Computed values

| Crystal | Space group | Functional | Result |
|---|---|---|---|
| Mg2HfZrCu4 | P4/mmm | PET-MAD-S 1.6 (machine-learned potential) | C44 62.18 GPa; Voigt-Reuss-Hill Poisson ratio ν_VRH 0.299; longitudinal wave speed cL in a polycrystal 4.613 km/s; speed of sound (shear waves, polycrystal) 2.471 km/s; θD from the mean sound velocity 326.9 K |
| SrRhO6I | P312 | MACE-MPA-0+D3(BJ) (machine-learned potential) | C44 32.73 GPa; Voigt-Reuss-Hill Poisson ratio ν_VRH 0.305; longitudinal wave speed cL in a polycrystal 5.020 km/s; speed of sound (shear waves, polycrystal) 2.659 km/s; θD from the mean sound velocity 363.6 K |
| K3Nb2BiO9 | P-3m1 | MACE-MPA-0 (machine-learned potential) | C44 104.2 GPa; Voigt-Reuss-Hill Poisson ratio ν_VRH 0.226; longitudinal wave speed cL in a polycrystal 6.944 km/s; speed of sound (shear waves, polycrystal) 4.130 km/s; θD from the mean sound velocity 564.2 K |
| ScAgCuGa | F-43m | HSE06 | C44 51.12 GPa; Voigt-Reuss-Hill Poisson ratio ν_VRH 0.372 |
| LaAuSi | I-4m2 | MACE-MPA-0 (machine-learned potential) | C44 27.69 GPa; Voigt-Reuss-Hill Poisson ratio ν_VRH 0.325; longitudinal wave speed cL in a polycrystal 3.802 km/s; speed of sound (shear waves, polycrystal) 1.935 km/s; θD from the mean sound velocity 225.1 K |
| FeOsRhGe | F-43m | HSE06 | C44 112.8 GPa; max. atomic spin moment ms 3.575 Bohr magnetons; Voigt-Reuss-Hill Poisson ratio ν_VRH 0.345; longitudinal wave speed cL in a polycrystal 5.251 km/s; speed of sound (shear waves, polycrystal) 2.554 km/s; θD from the mean sound velocity 358.8 K |
| Cd3BeN2O | P4/mmm | SevenNet-0 (machine-learned potential) | C44 26.93 GPa; Voigt-Reuss-Hill Poisson ratio ν_VRH 0.372; longitudinal wave speed cL in a polycrystal 4.792 km/s; speed of sound (shear waves, polycrystal) 2.162 km/s; θD from the mean sound velocity 307.7 K |
| In2GaSb3 | I-4m2 | PET-OMAD-S (machine-learned potential) | C44 29.81 GPa; Voigt-Reuss-Hill Poisson ratio ν_VRH 0.286; empirically predicted hardness HV 3.342 GPa; longitudinal wave speed cL in a polycrystal 3.612 km/s; speed of sound (shear waves, polycrystal) 1.978 km/s; θD from the mean sound velocity 205.7 K |
| RbAuICl | R3m | PBEsol | C44 0.05 GPa |
| LaPdGe2Sn | I4mm | PET-OMat-S (machine-learned potential) | C44 22.13 GPa; Voigt-Reuss-Hill Poisson ratio ν_VRH 0.355; longitudinal wave speed cL in a polycrystal 3.853 km/s; speed of sound (shear waves, polycrystal) 1.827 km/s; θD from the mean sound velocity 216.7 K |
| ZnLa2SiO6 | R-3 | MACE-MPA-0 (machine-learned potential) | C44 64.39 GPa; Voigt-Reuss-Hill Poisson ratio ν_VRH 0.314; longitudinal wave speed cL in a polycrystal 6.237 km/s; speed of sound (shear waves, polycrystal) 3.247 km/s; θD from the mean sound velocity 477.9 K |
| EuLiSF | P4/nmm | r2SCAN | C44 41.14 GPa; max. atomic spin moment ms 6.820 Bohr magnetons; Voigt-Reuss-Hill Poisson ratio ν_VRH 0.233; longitudinal wave speed cL in a polycrystal 4.514 km/s; speed of sound (shear waves, polycrystal) 2.664 km/s; θD from the mean sound velocity 341.3 K |